Simulation summary

zincblende GaAs, vacancy on the Ga sublattice next to a Si atom occupying a Ga lattice site, charge 0, spin 1, about C1 symmetry, nucleus: As with 1 Si at 2.36 Å and 2 Ga at 2.46 to 2.48 Å, 3.9 Å from the atom with the most spin; DD-PBE0 on HSE06 geometries (remark: the ground state is unsure; rough, as it's sensitive to the k-mesh; the isotropic part lacks core polarization); isotropic ⁷⁵As hyperfine coupling a: 59.0 MHz; axial ⁷⁵As hyperfine coupling b (A∥ = a + 2b): 9.99 MHz